Relaxed structures from a DFT study of interstitial Pt at the perfect 60° dislocation in Si (Fd-3m)

They can include metastable forms and reference structures, such as a clean host or a free molecule. Learned potentials proposed many of the starting structures, and made any amorphous part.

The defect in the dipole's cell (PtSi576), relaxed in r2SCAN:
577
Lattice="18.2425 -18.9558 -1.0481 21.6862 18.9558 0.6063 0 0 15.3992" pbc="T T T"
Si 23.808 -0.402 -0.193
Si 25.954 0.435 -0.222
Si 17.611 -2.76 -0.064
Si 19.832 -16.201 0.009
Si 22.114 -15.404 0.022
Si 20.038 -6.72 0.049
Si 22.246 -5.925 0.046
Si 15.465 -3.598 0.006
Si 22.069 -3.561 -0.039
Si 24.268 -2.741 -0.027
Si 15.533 -15.391 0.067
Si 15.658 -13.053 0.135
Si 22.272 -13.036 0.07
Si 24.544 -12.275 0.111
Si 17.858 -12.235 0.088
Si 17.892 -9.88 0.106
Si 24.579 -9.884 0.107
Si 20.099 -9.081 0.081
Si 13.493 -6.837 0.144
Si 26.807 -6.665 0.116
Si 15.633 -5.951 0.086
Si 28.658 -3.449 0.081
Si 11.295 -3.182 0.141
Si 13.536 -9.155 0.174
Si 26.831 -9.085 0.166
Si 29.067 -5.813 0.173
Si 11.337 -9.888 0.342
Si 10.892 -0.933 0.33
Si 32.432 -0.182 0.437
Si 9.125 -6.146 0.482
Si 31.792 -2.435 0.462
Si 38.814 -0.423 0.514
Si 34.657 0.503 0.508
Si 6.911 -6.789 0.604
Si 9.141 -3.86 0.587
Si 35.012 2.809 0.733
Si 4.994 -2.748 0.756
Si 30.815 3.823 0.894
Si 33.025 6.761 0.88
Pt 29.676 -1.58 1.027
Si 5.441 -0.412 0.968
Si 7.714 0.311 1.037
Si 1.161 0.412 0.974
Si 29.062 0.848 1.046
Si 30.81 6.112 1.003
Si 8.404 2.621 1.132
Si 28.596 9.86 1.14
Si 28.672 3.112 1.337
Si 10.842 3.294 1.341
Si 10.841 5.748 1.295
Si 26.443 6.801 1.331
Si 13.087 9.066 1.314
Si 26.4 9.122 1.306
Si 24.305 13.063 1.35
Si 17.675 5.916 1.433
Si 24.298 5.928 1.393
Si 13.094 6.64 1.359
Si 19.887 6.711 1.431
Si 19.836 9.074 1.402
Si 15.343 9.871 1.376
Si 22.049 9.875 1.377
Si 22.098 12.235 1.397
Si 15.391 12.267 1.376
Si 17.668 13.027 1.417
Si 24.463 15.415 1.419
Si 15.619 2.728 1.494
Si 22.306 2.748 1.538
Si 17.827 3.55 1.513
Si 24.46 3.575 1.469
Si 17.846 15.396 1.471
Si 20.132 16.191 1.478
Si 13.97 -0.456 1.673
Si 20.53 -0.411 1.723
Si 27.154 -0.321 1.725
Si 16.108 0.391 1.661
Si 22.708 0.406 1.728
Si 18.773 -15.398 1.95
Si 18.736 -3.568 1.878
Si 14.366 -2.807 1.925
Si 20.915 -2.76 1.869
Si 16.541 -16.231 1.974
Si 18.933 -13.037 2.003
Si 21.169 -12.239 1.998
Si 21.211 -9.873 2.006
Si 16.791 -9.098 2.037
Si 23.446 -9.086 2.023
Si 16.728 -6.745 2.012
Si 23.4 -6.707 1.986
Si 18.911 -5.928 1.966
Si 25.629 -5.888 2.025
Si 12.358 -3.911 2.045
Si 25.42 -3.507 1.97
Si 14.577 -12.263 2.07
Si 14.607 -9.926 2.097
Si 27.971 -9.914 2.109
Si 30.229 -6.605 2.139
Si 12.43 -6.193 2.122
Si 27.648 -2.692 2.064
Si 32.527 -5.857 2.246
Si 31.222 0.669 2.244
Si 10.234 -9.168 2.305
Si 32.742 -3.472 2.342
Si 10.226 -6.868 2.366
Si 35.059 -2.75 2.383
Si 35.547 -0.411 2.445
Si 8.123 -2.953 2.546
Si 37.807 0.385 2.466
Si 5.864 -5.968 2.552
Si 5.939 -3.641 2.649
Si 33.959 3.611 2.678
Si 10.845 -0.9 2.774
Si 31.748 2.921 2.773
Si 34.055 5.941 2.779
Si 2.202 -0.4 2.9
Si 4.488 0.405 2.938
Si 8.569 -0.671 2.957
Si 4.96 2.743 2.995
Si 29.718 6.819 2.975
Si 29.696 9.122 3.036
Si 7.304 3.466 3.06
Si 7.421 5.858 3.093
Si 27.558 6.021 3.231
Si 9.709 6.604 3.196
Si 11.963 9.913 3.219
Si 25.311 9.925 3.224
Si 12.148 2.628 3.321
Si 14.285 5.881 3.305
Si 16.519 6.698 3.345
Si 23.191 6.722 3.316
Si 16.481 9.078 3.311
Si 23.137 9.077 3.294
Si 18.721 9.863 3.327
Si 18.775 12.232 3.339
Si 25.346 12.253 3.259
Si 21.017 13.029 3.333
Si 25.559 2.783 3.41
Si 14.394 3.498 3.382
Si 21.172 3.559 3.444
Si 27.657 3.688 3.36
Si 21.006 5.917 3.362
Si 21.2 15.389 3.394
Si 23.442 16.218 3.374
Si 12.685 0.308 3.501
Si 18.988 2.751 3.46
Si 17.214 -0.421 3.628
Si 19.377 0.404 3.62
Si 23.919 -0.389 3.676
Si 26.1 0.475 3.678
Si 22.056 -3.557 3.829
Si 17.62 -2.765 3.795
Si 19.836 -16.196 3.864
Si 15.478 -15.428 3.904
Si 22.115 -15.394 3.873
Si 22.275 -13.028 3.921
Si 17.843 -12.251 3.936
Si 20.094 -9.086 3.93
Si 20.037 -6.722 3.897
Si 15.632 -5.956 3.941
Si 22.246 -5.923 3.898
Si 15.476 -3.601 3.851
Si 11.216 -3.001 3.854
Si 24.253 -2.74 3.863
Si 15.634 -13.075 3.974
Si 24.546 -12.266 3.959
Si 17.884 -9.891 3.955
Si 24.588 -9.874 3.956
Si 26.843 -9.075 4.015
Si 13.507 -6.874 4.049
Si 26.826 -6.652 3.969
Si 29.081 -5.778 4.04
Si 29.065 -3.344 3.981
Si 13.54 -9.183 4.054
Si 11.335 -9.905 4.198
Si 31.519 -2.642 4.199
Si 32.095 -0.31 4.208
Si 9.133 -6.101 4.318
Si 34.432 0.416 4.329
Si 6.921 -6.763 4.445
Si 9.132 -3.801 4.41
Si 38.835 -0.427 4.377
Si 5.019 -2.75 4.622
Si 34.938 2.739 4.567
Si 33.016 6.743 4.739
Si 1.156 0.419 4.824
Si 30.804 3.784 4.774
Si 5.544 -0.425 4.859
Si 30.803 6.082 4.865
Si 7.886 0.29 4.975
Si 8.437 2.627 4.993
Si 28.599 9.884 4.983
Si 10.848 5.753 5.149
Si 26.431 6.839 5.122
Si 26.397 9.153 5.123
Si 10.858 3.303 5.199
Si 24.298 5.936 5.235
Si 13.098 6.643 5.21
Si 13.089 9.069 5.165
Si 15.345 9.87 5.228
Si 22.05 9.875 5.227
Si 22.1 12.236 5.25
Si 15.393 12.264 5.227
Si 24.311 13.058 5.21
Si 15.608 2.729 5.34
Si 28.722 2.971 5.324
Si 24.449 3.58 5.323
Si 17.671 5.913 5.284
Si 19.885 6.709 5.283
Si 19.836 9.074 5.254
Si 17.673 13.023 5.269
Si 17.881 15.387 5.342
Si 24.479 15.414 5.284
Si 20.152 16.187 5.341
Si 22.297 2.755 5.382
Si 17.822 3.545 5.363
Si 13.837 -0.5 5.495
Si 16.002 0.38 5.494
Si 22.708 0.414 5.544
Si 20.542 -0.41 5.554
Si 18.732 -3.572 5.738
Si 20.907 -2.759 5.728
Si 27.254 -0.328 5.673
Si 16.516 -16.232 5.814
Si 18.759 -15.402 5.796
Si 21.166 -12.241 5.848
Si 23.405 -6.705 5.835
Si 18.918 -5.93 5.818
Si 12.283 -3.741 5.807
Si 25.523 -3.509 5.79
Si 14.366 -2.809 5.761
Si 18.927 -13.041 5.853
Si 14.595 -12.276 5.924
Si 21.212 -9.872 5.856
Si 16.795 -9.096 5.887
Si 23.45 -9.084 5.872
Si 16.736 -6.742 5.862
Si 12.381 -6.065 5.938
Si 25.639 -5.891 5.873
Si 27.781 -2.648 5.855
Si 14.625 -9.951 5.956
Si 27.973 -9.913 5.96
Si 30.23 -6.617 5.989
Si 10.237 -9.147 6.146
Si 32.518 -5.866 6.097
Si 32.642 -3.476 6.139
Si 10.216 -6.845 6.206
Si 34.996 -2.753 6.201
Si 31.384 0.652 6.216
Si 35.48 -0.418 6.252
Si 37.768 0.386 6.291
Si 5.882 -5.962 6.407
Si 8.186 -2.952 6.42
Si 29.103 0.87 6.402
Si 5.984 -3.632 6.513
Si 34.006 3.623 6.537
Si 31.82 2.934 6.635
Si 34.075 5.949 6.632
Si 2.187 -0.397 6.734
Si 4.452 0.416 6.749
Si 4.961 2.748 6.837
Si 29.707 6.846 6.815
Si 8.772 -0.728 6.914
Si 7.305 3.481 6.901
Si 7.421 5.868 6.938
Si 29.699 9.145 6.877
Si 9.709 6.609 7.046
Si 27.574 3.883 7.128
Si 27.504 6.165 7.055
Si 23.143 9.08 7.144
Si 11.963 9.907 7.073
Si 25.328 9.901 7.082
Si 25.364 12.24 7.114
Si 12.151 2.597 7.18
Si 14.391 3.488 7.236
Si 14.282 5.874 7.157
Si 21.012 5.917 7.212
Si 16.516 6.693 7.196
Si 23.2 6.726 7.166
Si 16.479 9.073 7.162
Si 18.719 9.859 7.179
Si 18.772 12.227 7.192
Si 21.014 13.024 7.185
Si 23.435 16.22 7.223
Si 18.99 2.753 7.309
Si 25.559 2.789 7.25
Si 21.175 3.558 7.297
Si 21.203 15.383 7.253
Si 17.21 -0.415 7.441
Si 12.749 0.282 7.424
Si 19.386 0.405 7.448
Si 23.817 -0.401 7.51
Si 25.959 0.439 7.496
Si 17.599 -2.759 7.636
Si 19.831 -16.201 7.709
Si 22.115 -15.402 7.722
Si 20.038 -6.722 7.748
Si 22.248 -5.925 7.746
Si 15.456 -3.597 7.705
Si 22.089 -3.559 7.661
Si 24.299 -2.74 7.678
Si 15.489 -15.432 7.766
Si 15.638 -13.081 7.834
Si 22.276 -13.033 7.77
Si 17.843 -12.25 7.788
Si 24.549 -12.269 7.81
Si 17.886 -9.891 7.805
Si 24.591 -9.874 7.807
Si 20.096 -9.085 7.78
Si 13.492 -6.835 7.843
Si 26.836 -6.646 7.819
Si 15.631 -5.95 7.785
Si 29.09 -3.303 7.838
Si 11.294 -3.181 7.84
Si 13.536 -9.152 7.874
Si 26.847 -9.072 7.866
Si 29.091 -5.757 7.885
Si 11.337 -9.883 8.042
Si 10.893 -0.932 8.03
Si 31.54 -2.629 8.065
Si 32.238 -0.321 8.144
Si 9.124 -6.143 8.181
Si 38.81 -0.426 8.214
Si 34.516 0.399 8.216
Si 6.911 -6.786 8.303
Si 9.141 -3.858 8.286
Si 34.956 2.734 8.429
Si 4.999 -2.75 8.458
Si 30.798 3.84 8.592
Si 33.025 6.768 8.579
Si 5.446 -0.414 8.669
Si 7.717 0.31 8.737
Si 1.16 0.411 8.674
Si 30.81 6.125 8.699
Si 29.052 0.906 8.849
Si 8.406 2.62 8.832
Si 28.595 9.865 8.839
Si 28.644 3.155 9.028
Si 10.843 3.293 9.041
Si 10.842 5.747 8.995
Si 26.437 6.812 9.031
Si 13.087 9.062 9.016
Si 26.397 9.13 9.005
Si 17.674 5.919 9.134
Si 24.295 5.932 9.092
Si 13.095 6.637 9.06
Si 19.887 6.711 9.131
Si 19.836 9.074 9.104
Si 15.342 9.867 9.078
Si 22.05 9.873 9.077
Si 22.098 12.232 9.099
Si 15.389 12.262 9.079
Si 17.665 13.024 9.118
Si 24.306 13.059 9.051
Si 24.469 15.411 9.124
Si 15.619 2.729 9.193
Si 22.303 2.75 9.236
Si 17.826 3.553 9.214
Si 24.455 3.58 9.169
Si 17.834 15.392 9.175
Si 20.125 16.188 9.182
Si 13.97 -0.454 9.372
Si 20.525 -0.41 9.418
Si 27.181 -0.295 9.444
Si 16.107 0.392 9.359
Si 22.701 0.408 9.422
Si 18.766 -15.399 9.645
Si 18.729 -3.569 9.57
Si 25.524 -3.498 9.635
Si 14.363 -2.806 9.626
Si 20.907 -2.76 9.553
Si 16.531 -16.237 9.668
Si 18.931 -13.038 9.701
Si 21.169 -12.238 9.695
Si 21.215 -9.87 9.704
Si 16.79 -9.098 9.735
Si 23.452 -9.08 9.72
Si 16.727 -6.745 9.709
Si 23.408 -6.7 9.681
Si 18.909 -5.929 9.663
Si 25.642 -5.883 9.717
Si 12.355 -3.91 9.746
Si 27.771 -2.61 9.691
Si 14.577 -12.262 9.767
Si 14.608 -9.926 9.794
Si 27.972 -9.919 9.809
Si 30.225 -6.617 9.835
Si 12.43 -6.191 9.821
Si 10.233 -9.164 10.004
Si 32.514 -5.872 9.952
Si 32.63 -3.486 10.007
Si 31.179 0.714 9.966
Si 10.225 -6.864 10.066
Si 34.987 -2.757 10.061
Si 35.516 -0.429 10.136
Si 8.126 -2.953 10.248
Si 37.786 0.381 10.155
Si 5.865 -5.968 10.253
Si 5.942 -3.642 10.351
Si 33.963 3.615 10.37
Si 10.847 -0.9 10.475
Si 31.759 2.939 10.459
Si 34.058 5.944 10.474
Si 2.207 -0.402 10.596
Si 4.491 0.404 10.635
Si 8.57 -0.671 10.658
Si 4.961 2.742 10.693
Si 29.715 6.828 10.672
Si 29.695 9.129 10.734
Si 7.305 3.466 10.759
Si 7.421 5.858 10.791
Si 27.55 6.043 10.936
Si 9.709 6.602 10.896
Si 11.96 9.905 10.92
Si 25.312 9.924 10.929
Si 12.149 2.627 11.021
Si 14.286 5.879 11.005
Si 16.519 6.699 11.047
Si 23.191 6.723 11.017
Si 16.479 9.081 11.015
Si 23.138 9.077 10.996
Si 18.72 9.863 11.029
Si 18.772 12.232 11.041
Si 25.347 12.252 10.962
Si 21.015 13.027 11.034
Si 25.556 2.794 11.109
Si 14.395 3.497 11.083
Si 21.172 3.559 11.144
Si 27.646 3.719 11.056
Si 21.006 5.917 11.062
Si 21.196 15.388 11.094
Si 23.441 16.216 11.074
Si 12.686 0.308 11.202
Si 18.988 2.752 11.159
Si 17.213 -0.421 11.326
Si 19.375 0.404 11.317
Si 23.904 -0.389 11.368
Si 26.075 0.482 11.366
Si 15.476 -3.601 11.549
Si 22.058 -3.559 11.493
Si 17.62 -2.765 11.49
Si 24.256 -2.742 11.5
Si 19.834 -16.196 11.557
Si 15.478 -15.43 11.601
Si 22.113 -15.394 11.569
Si 22.274 -13.028 11.618
Si 17.842 -12.252 11.634
Si 20.093 -9.087 11.627
Si 20.035 -6.723 11.592
Si 15.633 -5.955 11.64
Si 22.244 -5.925 11.589
Si 11.217 -3.001 11.556
Si 15.633 -13.076 11.671
Si 24.546 -12.266 11.656
Si 17.883 -9.892 11.653
Si 24.588 -9.874 11.654
Si 26.843 -9.075 11.713
Si 13.507 -6.873 11.748
Si 26.826 -6.652 11.665
Si 29.078 -5.764 11.727
Si 29.054 -3.317 11.675
Si 13.541 -9.182 11.752
Si 11.336 -9.903 11.895
Si 31.491 -2.624 11.917
Si 32.083 -0.296 11.904
Si 9.134 -6.1 12.02
Si 34.429 0.413 12.025
Si 6.922 -6.763 12.147
Si 9.134 -3.801 12.113
Si 38.834 -0.43 12.059
Si 5.02 -2.75 12.322
Si 34.936 2.739 12.26
Si 33.016 6.746 12.434
Si 1.155 0.418 12.513
Si 30.808 3.793 12.463
Si 5.544 -0.425 12.559
Si 30.802 6.088 12.558
Si 7.886 0.289 12.675
Si 8.437 2.626 12.693
Si 28.6 9.883 12.686
Si 10.848 5.752 12.849
Si 26.432 6.839 12.835
Si 26.398 9.153 12.831
Si 10.858 3.302 12.899
Si 24.297 5.937 12.937
Si 13.098 6.639 12.909
Si 13.088 9.063 12.864
Si 15.34 9.875 12.933
Si 22.05 9.874 12.928
Si 22.1 12.235 12.95
Si 15.384 12.274 12.939
Si 24.311 13.058 12.912
Si 15.609 2.728 13.041
Si 28.726 2.968 12.995
Si 24.449 3.583 13.024
Si 17.672 5.912 12.985
Si 19.886 6.708 12.984
Si 19.836 9.073 12.954
Si 17.664 13.024 12.97
Si 17.839 15.391 13.026
Si 24.479 15.414 12.983
Si 20.126 16.187 13.028
Si 22.299 2.754 13.082
Si 17.823 3.544 13.064
Si 13.838 -0.501 13.196
Si 16.004 0.379 13.195
Si 22.701 0.41 13.241
Si 20.537 -0.412 13.251
Si 27.227 -0.334 13.346
Si 18.74 -3.571 13.429
Si 25.424 -3.529 13.445
Si 20.917 -2.76 13.41
Si 16.524 -16.228 13.509
Si 18.763 -15.402 13.492
Si 21.166 -12.243 13.546
Si 23.391 -6.715 13.53
Si 18.92 -5.929 13.515
Si 12.286 -3.742 13.508
Si 14.37 -2.811 13.462
Si 27.632 -2.676 13.469
Si 18.928 -13.041 13.55
Si 14.599 -12.271 13.622
Si 21.207 -9.876 13.554
Si 16.798 -9.094 13.586
Si 23.443 -9.093 13.57
Si 16.738 -6.74 13.56
Si 12.382 -6.067 13.638
Si 25.619 -5.903 13.562
Si 14.627 -9.947 13.654
Si 27.97 -9.913 13.659
Si 30.227 -6.619 13.674
Si 10.237 -9.151 13.846
Si 32.506 -5.841 13.809
Si 10.217 -6.848 13.906
Si 32.622 -3.438 13.865
Si 34.99 -2.744 13.905
Si 35.51 -0.41 13.938
Si 31.413 0.668 13.919
Si 37.788 0.385 13.977
Si 29.115 0.849 14.023
Si 5.882 -5.963 14.108
Si 8.185 -2.952 14.12
Si 5.983 -3.632 14.214
Si 34.018 3.634 14.231
Si 31.83 2.949 14.32
Si 34.077 5.957 14.327
Si 2.181 -0.396 14.428
Si 4.448 0.416 14.446
Si 4.958 2.748 14.535
Si 29.71 6.837 14.516
Si 8.771 -0.728 14.615
Si 7.303 3.481 14.599
Si 7.419 5.867 14.637
Si 29.699 9.139 14.578
Si 9.707 6.609 14.745
Si 27.594 3.849 14.83
Si 27.512 6.14 14.76
Si 23.143 9.079 14.846
Si 11.962 9.906 14.766
Si 25.328 9.902 14.786
Si 25.364 12.24 14.816
Si 12.151 2.596 14.88
Si 25.562 2.786 14.948
Si 14.391 3.488 14.936
Si 14.282 5.873 14.857
Si 21.013 5.915 14.913
Si 16.515 6.693 14.896
Si 23.2 6.726 14.868
Si 16.478 9.074 14.861
Si 18.718 9.861 14.878
Si 18.771 12.229 14.89
Si 21.012 13.026 14.883
Si 21.191 15.386 14.94
Si 23.427 16.222 14.915
Si 18.992 2.75 15.009
Si 21.177 3.555 14.997
Si 17.212 -0.417 15.143
Si 12.749 0.281 15.124
Si 19.388 0.402 15.15
